Calculated properties

[r2SCAN+rVV10] Cs2CoS2 (Ibam): net magnetization = 0.0 μ_B/atom
[DFT (r2SCAN)] LiMoFeAl (F-43m): net magnetization = 0.0 μ_B/atom
[r2SCAN+rVV10] BiTi2Se6 (C2/m): net magnetization = 0.0 μ_B/atom
[r2SCAN+U] Sr3Fe2OsO9 (P-3m1): net magnetization = 0.0 μ_B/atom
[r2SCAN+rVV10] K7Fe4Te8 (Cc): net magnetization = 0.4 μ_B/atom
[DFT (r2SCAN)] K2EuNb5O15 (Pbam): net magnetization = 0.3 μ_B/atom
[r2SCAN+rVV10] NaPb2PuBr8 (P-1): net magnetization = 0.4 μ_B/atom
[DFT (r2SCAN)] Na4RhPu3S8 (R-3m): net magnetization = 0.9 μ_B/atom
[DFT (r2SCAN)] NaCrNpO6 (C2/c): net magnetization = 0.2 μ_B/atom
[DFT (r2SCAN)] Co3FeS4 (P-43m): net magnetization = 0.4 μ_B/atom
[DFT (r2SCAN)] LaMnOSe2 (C2/m): net magnetization = 0.8 μ_B/atom
[r2SCAN+U] K3AgCu2F9 (P-1): net magnetization = 0.0 μ_B/atom
[r2SCAN+U] Gd3UO4Cl4 (Pmm2): net magnetization = 0.0 μ_B/atom
[r2SCAN+U+rVV10] Na2CuPdBr6 (P21/c): net magnetization = 0.0 μ_B/atom
[DFT (r2SCAN)] Y2CoPt4Ga3 (P-4m2): net magnetization = 0.0 μ_B/atom
[r2SCAN+U] CuSbF7 (Imma): net magnetization = 0.0 μ_B/atom
[DFT (r2SCAN)] Ti4AgIn3 (I4/mmm): net magnetization = 0.0 μ_B/atom
[r2SCAN+U+rVV10] AgFeBr4 (P-42c): net magnetization = 0.0 μ_B/atom
[r2SCAN+U+rVV10] LiTl2MoCl6 (R-3m): net magnetization = 0.0 μ_B/atom
[DFT (r2SCAN)] copper(II) selenate (Pnma): net magnetization = 0.0 μ_B/atom
[r2SCAN+U] Cs3Sr2NpO6 (C2/m): net magnetization = 0.2 μ_B/atom
[r2SCAN+U] maricite-type sodium iron phosphate: net magnetization = 0.0 μ_B/atom
[DFT (r2SCAN)] V3CoRh6 (P21/m): net magnetization = 0.0 μ_B/atom
[DFT (r2SCAN)] Ba2SrMg (P4/mmm): net magnetization = 0.1 μ_B/atom